Calculated properties

KInO2 (space group #160) was studied in hybrid DFT (HSE06), where its formation energy from the elements equals -1.60 eV atom⁻¹.
Al2InGa2As5 (space group #8) was studied in hybrid DFT (HSE06), where its formation energy from the elements equals -0.50 eV atom⁻¹.
Within SCAN, ordered PdIn0.5Al0.5 (space group #225) is found to have a formation energy from the elements of -0.72 eV atom⁻¹.
PdCuGa2 (space group #225) was studied in RPA@r²SCAN, where its formation energy from the elements equals -0.34 eV atom⁻¹.